chalcopyrite silver aluminium telluride, Hᵢ
functional: r²SCAN, against HSE06's band edges
defect donor level below the conduction band edge: 1.19 eV
acceptor level above the VBM: 0.88 eV
trap depth of the deepest defect level, relative to the nearest band edge: 0.88 eV
E_f(H_i⁺, EF = E_VBM): 1.05 eV

Ag2GeS3 [Cmc21], interstitial H
functional: r²SCAN, against HSE06's band edges
defect donor level below the conduction band edge: 0.30 eV
acceptor level above the VBM: 1.33 eV
trap depth of the deepest defect level, relative to the nearest band edge: 0.30 eV
E_f(H_i⁺, EF = E_VBM): 0.26 eV